Calculations on hexagonal Hf3NiPt2Al3 (P-62m) with DFT-r2SCAN yield an elastic constant C11 of 279 GPa, an elastic constant C12 of 101 GPa, an elastic constant C13 of 135 GPa, an elastic constant C33 of 230 GPa and an elastic constant C44 of 113 GPa.